* am-InGaZnO₄ with a surface OH concentration of 6.9 per nm², In atom (in C5H8InO3; bonded to 3 O, and to 2 O of the surface) of the adsorbed product of the step O-In(acac)2* + H2O → O-In(OH)(acac)* + Hacac (earlier: In(acac)3 binds at O-H and loses acac as Hacac), coverage 0.86 × 10¹⁴ cm⁻²: HSE06 ΔSCF on r2SCAN+rVV10 geometries (remark: its lab check passed, but had no case like this; one small patch, and a learned potential made the glass; the surface is metastable, as it has a lower form; its calibration, in a metal, may not carry over; the product may have lower forms) binding energy E_b of the indium 3d5/2 level with respect to the vacuum level of the surface without adsorbates (calibrated to one measured line) 449.75 eV